At the HSE06 hybrid DFT level, a B-on-N antisite paired with a Mg dopant on a B site (B_N–Mg_B) in h-boron nitride (No. 194) (at the measured lattice, charge +2, spin 1/2, about Cs symmetry, nucleus: B with 3 N at 1.53 to 1.62 Å, part of the defect and with the most spin) (remark: in a test radical the isotropic part was over 25% off the all-electron value) shows a smallest-magnitude ¹¹B A-tensor principal component of 140 MHz, an intermediate-magnitude principal value of the ¹¹B hyperfine tensor of 141 MHz, a largest-magnitude principal value of the ¹¹B hyperfine tensor of 231 MHz and a part of the ¹¹B hyperfine constant a_iso due to core-electron spin polarization of -39.7 MHz.